r²SCAN+rVV10 gives ScPt2Ni in Cmmm a total magnetic moment per atom of 0.16 μB/atom.